{"formula": "WVBiO7", "sg": "P-1", "xc": "HSE06", "computed least direct gap [eV]": 3.27, "computed band gap with spin-orbit coupling [eV]": 3.05}
{"formula": "CdCaO2", "sg": "Fd-3m", "xc": "r2SCAN+rVV10", "volume [Å³/atom]": 13.2}
{"formula": "irarsite (IrAsS)", "sg": "P213", "xc": "HSE06", "computed band gap [eV]": 2.43}
{"formula": "NaAg3Ge2O6", "sg": "P1", "xc": "r²SCAN", "formation energy [eV/atom]": -1.20}
{"formula": "K28H26O", "sg": "Cm", "xc": "r2SCAN+rVV10", "shear modulus [GPa]": 11, "Young's modulus [GPa]": 26}
{"formula": "Li8P2Se", "sg": "Immm", "case": "(110) surface", "xc": "r²SCAN", "ionization energy [eV]": 3.32}
{"formula": "Ta9S5", "sg": "Aem2", "xc": "r²SCAN", "volume [Å³/atom]": 18.0}
{"formula": "Pt3W", "sg": "Cm", "xc": "r²SCAN", "Debye mean of the sound speeds [km/s]": 2.74, "highest sound speed in any direction [km/s]": 5.00, "lowest sound speed in any direction [km/s]": 1.99, "acoustic impedance of a polycrystal [MRayl]": 99.5, "least lattice thermal conductivity at 300 K by Cahill's model [W/(m K)]": 0.80}
{"formula": "TcTa4Y11O28", "sg": "P1", "xc": "HSE06", "computed band gap [eV]": 2.96}
{"formula": "HfThSi2O8", "sg": "I-4m2", "xc": "r²SCAN", "density [g/cm³]": 6.79, "cohesive energy [eV/atom]": 7.17}
{"formula": "Mg3BaLiTe4I", "sg": "P213", "xc": "r2SCAN+rVV10", "density [g/cm³]": 4.11, "cohesive energy [eV/atom]": 3.33}
{"formula": "CaTh4As6O24", "sg": "I-4m2", "case": "neutral O vacancy", "xc": "r²SCAN", "change of the net moment by a vacancy [μB]": 0.00}